Q: What does HSE06 hybrid DFT give for O10 Sn4 Ti1 (P-1)?
A: The theoretical least direct gap is 3.68 eV and the theoretical band gap with spin-orbit coupling is 3.69 eV.

Task: estimate the the study of a defect (r2SCAN, against HSE06's band edges) result for interstitial F in Ir3Si5 (P21/c).
Answer: defect's formation energy in mid-gap, under the growth that favours it 3.34 eV and interstitial's formation energy in mid-gap, from its element -0.79 eV

Q: What does HSE06 hybrid DFT give for delafossite YCuO2 (R-3m)?
A: The formation energy is -2.53 eV/atom.

Task: estimate the r2SCAN meta-GGA result for the (111) surface of Co3InN (Pm-3m).
Answer: work function 4.74 eV

Task: estimate the HSE06 hybrid DFT result for Ac2 Hg1 S4 (C2/m).
Answer: theoretical least direct gap 3.23 eV and theoretical band gap with spin-orbit coupling 3.21 eV

Task: estimate the HSE06 hybrid DFT result for Ba3ZnTiWO9 (P63mc).
Answer: theoretical least direct gap 4.49 eV, density 6.83 g/cm³ and energy above competing phases 5 meV/atom

Q: What does BEEF-vdW, on RPBE's structures give for the Ag7 Al1(201) surface (P4/mmm) (slab: large)?
A: The adsorption energy of H2O by BEEF-vdW is -0.22 eV, the adsorption energy of NH3 by BEEF-vdW is -0.54 eV and the adsorption energy of H2O less that of NH3 by BEEF-vdW is 0.315 eV.

Q: What does r2SCAN meta-GGA give for the Ag1 Hg4 Se5(11-20) surface (R3m) (slab: large)?
A: The adsorption energy of H by r2SCAN is -0.683 eV.

Task: estimate the r2SCAN meta-GGA result for the As1 Ga1 Y2(010) surface (Cmcm).
Answer: adsorption energy of whole H2 in r2SCAN -0.12 eV

Q: What does r2SCAN meta-GGA give for IrAg8Ge8Si7P24 (Cm)?
A: The density is 4.44 g/cm³, the energy above competing phases is 72 meV/atom, the cohesive energy is 3.73 eV/atom and the states at Fermi level is 0.18 per eV per atom.

Q: What does r2SCAN meta-GGA give for Se8 V5 (C2/m)?
A: The volume is 20.3 Å³/atom.

Task: estimate the r2SCANh result for As32 Be16 Ge15 Sn1 (P-4).
Answer: density 4.91 g/cm³ and energy above competing phases 2 meV/atom